DFT results

Crystal	Space group	Functional	Remark	Mixing energy relative to SrSiO3 and SrSiS3 in the Pm-3m structure [meV atom⁻¹]
SrSiSO2	P4/mmm	SevenNet-l3i5 (machine-learned potential)	doubtful: the cell and its end members may not have kept one structure	334.2
Sr2Si2S3O3	Fmmm	DFT-r2SCAN	doubtful: the cell and its end members may not have kept one structure	273.8